Crystal	Space group	Method	Result	lab value
chalcopyrite copper aluminum selenide	-	r2SCAN+rVV10	mean linear thermal expansion at 300 K in the full quasi-harmonic approximation by r2SCAN 8.0 10⁻⁶/K; share of the positive part of the expansion at 300 K that modes with a negative Grüneisen parameter cancel, by r2SCAN 14 %; highest thermal expansion in any direction at 300 K by r2SCAN 9.2 10⁻⁶/K; lowest thermal expansion in any direction at 300 K by r2SCAN 4.8 10⁻⁶/K; thermal expansion along the least expanding axis at 300 K by r2SCAN with dispersion forces 4.8 10⁻⁶/K	-
Al3LiRh	Cmcm	r2SCAN+rVV10	mean linear thermal expansion at 300 K in the full quasi-harmonic approximation by r2SCAN 13.0 10⁻⁶/K; share of the positive part of the expansion at 300 K that modes with a negative Grüneisen parameter cancel, by r2SCAN 0.00 %	-
Ni4Si4Zr3	Immm	r2SCAN meta-GGA	mean linear thermal expansion at 300 K in the full quasi-harmonic approximation by r2SCAN 8.9 10⁻⁶/K; share of the positive part of the expansion at 300 K that modes with a negative Grüneisen parameter cancel, by r2SCAN 0.00 %	-
Ni2SbTe	P-6m2	r2SCAN meta-GGA	mean linear thermal expansion at 300 K in the full quasi-harmonic approximation by r2SCAN 16.0 10⁻⁶/K; lowest thermal expansion in any direction at 300 K by r2SCAN 14.3 10⁻⁶/K; highest thermal expansion in any direction at 300 K by r2SCAN 15.0 10⁻⁶/K	-
monoclinic hafnium(IV) oxide	P21/c	r2SCAN meta-GGA	mean linear thermal expansion at 300 K in the full quasi-harmonic approximation by r2SCAN 6.0 10⁻⁶/K; share of the positive part of the expansion at 300 K that modes with a negative Grüneisen parameter cancel, by r2SCAN 0.00 %	linear thermal expansion coefficient = 6.5 10⁻⁶/K (monoclinic, 273 to 673 K)
Sr2VO4	I4/mmm	r2SCAN meta-GGA	mean linear thermal expansion at 300 K in the full quasi-harmonic approximation by r2SCAN 13.6 10⁻⁶/K; share of the positive part of the expansion at 300 K that modes with a negative Grüneisen parameter cancel, by r2SCAN 0.00 %; mismatch of the mean linear thermal expansion from 300 to 1000 K with 11 × 10⁻⁶/K by r2SCAN 3.02 10⁻⁶/K	-
Al2MgSi2	P-3m1	r2SCAN meta-GGA	mean linear thermal expansion at 300 K in the full quasi-harmonic approximation by r2SCAN 14.6 10⁻⁶/K; share of the positive part of the expansion at 300 K that modes with a negative Grüneisen parameter cancel, by r2SCAN 0.00 %	-
As3Mg2PSi2	C2	r2SCAN meta-GGA	mean linear thermal expansion at 300 K in the full quasi-harmonic approximation by r2SCAN 4.7 10⁻⁶/K; share of the positive part of the expansion at 300 K that modes with a negative Grüneisen parameter cancel, by r2SCAN 22 %	-
C4MoTa4	P3m1	r2SCAN meta-GGA	mean linear thermal expansion at 300 K in the full quasi-harmonic approximation by r2SCAN 5.8 10⁻⁶/K; share of the positive part of the expansion at 300 K that modes with a negative Grüneisen parameter cancel, by r2SCAN 0.00 %	-
Sc2SbTe	P63/mmc	r2SCAN+rVV10	mean linear thermal expansion at 300 K in the full quasi-harmonic approximation by r2SCAN 12.0 10⁻⁶/K; share of the positive part of the expansion at 300 K that modes with a negative Grüneisen parameter cancel, by r2SCAN 0.00 %	-
CoGaMn	P3m1	r2SCAN meta-GGA	mean linear thermal expansion at 300 K in the full quasi-harmonic approximation by r2SCAN 15.8 10⁻⁶/K; share of the positive part of the expansion at 300 K that modes with a negative Grüneisen parameter cancel, by r2SCAN 0.00 %	-
BCu2InSe4	I-42m	r2SCAN meta-GGA	mean linear thermal expansion at 300 K in the full quasi-harmonic approximation by r2SCAN 10.2 10⁻⁶/K; share of the positive part of the expansion at 300 K that modes with a negative Grüneisen parameter cancel, by r2SCAN 6 %; lowest thermal expansion in any direction at 300 K by r2SCAN 8.5 10⁻⁶/K; highest thermal expansion in any direction at 300 K by r2SCAN 12.2 10⁻⁶/K; thermal expansion along the least expanding axis at 300 K by r2SCAN 8.5 10⁻⁶/K	-
AlSc3Si2	Cmcm	r2SCAN meta-GGA	mean linear thermal expansion at 300 K in the full quasi-harmonic approximation by r2SCAN 9.8 10⁻⁶/K; share of the positive part of the expansion at 300 K that modes with a negative Grüneisen parameter cancel, by r2SCAN 0.00 %	-
CdZn4Se5	I-4	r2SCAN+rVV10	mean linear thermal expansion at 300 K in the full quasi-harmonic approximation by r2SCAN 6.9 10⁻⁶/K; share of the positive part of the expansion at 300 K that modes with a negative Grüneisen parameter cancel, by r2SCAN 25 %	-
Al5O12Sc3	Ia-3d	r2SCAN meta-GGA	mean linear thermal expansion at 300 K in the full quasi-harmonic approximation by r2SCAN 8.7 10⁻⁶/K; share of the positive part of the expansion at 300 K that modes with a negative Grüneisen parameter cancel, by r2SCAN 0.00 %	-
Ba5Bi3	P63/mcm	r2SCAN+rVV10	mean linear thermal expansion at 300 K in the full quasi-harmonic approximation by r2SCAN 21.6 10⁻⁶/K; share of the positive part of the expansion at 300 K that modes with a negative Grüneisen parameter cancel, by r2SCAN 0.00 %; adiabatic warming under pressure at 300 K by r2SCAN with dispersion forces 17.97 K/GPa	-
O7Si2Ti2	C2/m	r2SCAN meta-GGA	mean linear thermal expansion at 300 K in the full quasi-harmonic approximation by r2SCAN 3.6 10⁻⁶/K; share of the positive part of the expansion at 300 K that modes with a negative Grüneisen parameter cancel, by r2SCAN 13 %	-
rhombohedral elemental bismuth	R-3m	r2SCAN+rVV10	mean linear thermal expansion at 300 K in the full quasi-harmonic approximation by r2SCAN 14.3 10⁻⁶/K; share of the positive part of the expansion at 300 K that modes with a negative Grüneisen parameter cancel, by r2SCAN 5 %; adiabatic warming under pressure at 300 K by r2SCAN with dispersion forces 9.64 K/GPa	linear thermal expansion coefficient = 13.3 10⁻⁶/K
Al2La2Pb3	C2/m	r2SCAN meta-GGA	mean linear thermal expansion at 300 K in the full quasi-harmonic approximation by r2SCAN 17.1 10⁻⁶/K; share of the positive part of the expansion at 300 K that modes with a negative Grüneisen parameter cancel, by r2SCAN 0.00 %	-
BeS4Zn3	I-42m	r2SCAN+rVV10	mean linear thermal expansion at 300 K in the full quasi-harmonic approximation by r2SCAN 7.0 10⁻⁶/K; share of the positive part of the expansion at 300 K that modes with a negative Grüneisen parameter cancel, by r2SCAN 5 %; adiabatic warming under pressure at 300 K by r2SCAN with dispersion forces 3.12 K/GPa	-